CsNaLiTaS4 (I-4) was studied in PBEsol, where its E_form equals -1.20 eV atom⁻¹.